Simulation summary

PBE gives Na3HF2 in C2/m, No. 12 a theoretical minimum direct band gap of 4.277 eV.